Calculated properties

Compound, Space group, System, Method, Result
rhombohedral SrCdInBi₂, No. 166, start: HSE06, G₀W₀@HSE06 with spin-orbit coupling, margin of the class by G0W0 0.37 eV; inversion energy by G0W0 (negative if inverted) -0.60 eV; lasting inversion energy by G0W0 -0.37 eV
cubic Hg₄PoS₃, No. 215, start: HSE06, G₀W₀@HSE06 with spin-orbit coupling, margin of the class by G0W0 0.71 eV; inversion energy by G0W0 (negative if inverted) -0.71 eV; lasting inversion energy by G0W0 -0.71 eV
rhombohedral Na₂Sn₃S₄, No. 166, start: HSE06, G₀W₀@HSE06 with spin-orbit coupling, margin of the class by G0W0 0.00 eV; inversion energy by G0W0 (negative if inverted) -0.09 eV; lasting inversion energy by G0W0 0.00 eV
orthorhombic InGaGeTe, No. 51, start: HSE06, G₀W₀@HSE06 with spin-orbit coupling, margin of the class by G0W0 0.53 eV; inversion energy by G0W0 (negative if inverted) -0.53 eV; lasting inversion energy by G0W0 -0.53 eV
LiZnIn3Bi4, R3m, -, G₀W₀@HSE06 with spin-orbit coupling, margin of the class by G0W0 0.01 eV
rhombohedral HgSbSe, No. 166, start: HSE06, G₀W₀@HSE06 with spin-orbit coupling, margin of the class by G0W0 0.09 eV; inversion energy by G0W0 (negative if inverted) 0.09 eV; lasting inversion energy by G0W0 0.09 eV
SrSn2As2, R-3m, start: HSE06, G₀W₀@HSE06 with spin-orbit coupling, margin of the class by G0W0 0.08 eV; inversion energy by G0W0 (negative if inverted) 0.08 eV; lasting inversion energy by G0W0 0.08 eV
orthorhombic HfNiGe, No. 62, start: HSE06, G₀W₀@HSE06 with spin-orbit coupling, margin of the class by G0W0 0.91 eV; inversion energy by G0W0 (negative if inverted) -0.91 eV; lasting inversion energy by G0W0 -0.91 eV
trigonal BaSnGe, No. 164, start: HSE06, G₀W₀@HSE06 with spin-orbit coupling, margin of the class by G0W0 0.83 eV
cubic NaGa₄PbSb₃, No. 215, start: HSE06, G₀W₀@HSE06 with spin-orbit coupling, margin of the class by G0W0 0.49 eV; inversion energy by G0W0 (negative if inverted) -0.49 eV; lasting inversion energy by G0W0 -0.49 eV
orthorhombic ScNiAs, No. 62, start: r²SCAN, "G0W0's levels and their symmetry (from r2SCAN, with HSE06's spin-orbit coupling)", margin of the class by G0W0 0.90 eV; inversion energy by G0W0 (negative if inverted) -1.30 eV
tetragonal WSi, No. 129, start: HSE06, G₀W₀@HSE06 with spin-orbit coupling, margin of the class by G0W0 0.40 eV; inversion energy by G0W0 (negative if inverted) -0.61 eV; lasting inversion energy by G0W0 0.00 eV
Tl3GaSb4, P-43m, start: HSE06, G₀W₀@HSE06 with spin-orbit coupling, margin of the class by G0W0 1.01 eV; inversion energy by G0W0 (negative if inverted) -1.27 eV; lasting inversion energy by G0W0 -1.01 eV
hexagonal SrAuAs, No. 194, start: HSE06, G₀W₀@HSE06 with spin-orbit coupling, margin of the class by G0W0 0.82 eV
cubic CaAuSb, No. 216, start: HSE06, G₀W₀@HSE06 with spin-orbit coupling, margin of the class by G0W0 0.72 eV; inversion energy by G0W0 (negative if inverted) -0.72 eV; lasting inversion energy by G0W0 -0.72 eV
cubic TaOsAs, No. 216, start: HSE06, G₀W₀@HSE06 with spin-orbit coupling, margin of the class by G0W0 0.92 eV; inversion energy by G0W0 (negative if inverted) 0.92 eV; lasting inversion energy by G0W0 0.92 eV